BaNbO2N in No. 99 was studied in r2SCAN, where its u_rms,∥c(Ba, 298 K) equals 0.087 Å, its rms displacement of Ba perpendicular to c at 298 K equals 0.074 Å, its u_rms,∥c(Nb, 298 K) equals 0.066 Å, its rms displacement of Nb perpendicular to c at 298 K equals 0.056 Å, its u_rms,∥c(O, 298 K) equals 0.099 Å and its rms displacement of O perpendicular to c at 298 K equals 0.081 Å.
NiCoMnF6 in P42nm was studied in r²SCAN+U and HSE06, where its largest longitudinal piezoelectric stress constant equals 0.01 C/m², its maximum longitudinal piezoelectric coefficient d33* equals 0.2 pC/N, its largest shear piezoelectric strain coefficient equals 0.4 pC/N, its magnitude of the hydrostatic piezoelectric coefficient dh equals 0.1 pC/N, its maximum longitudinal piezoelectric voltage coefficient g33* equals 3.5 mV m/N and its max. coupling kt² equals 0.0 %.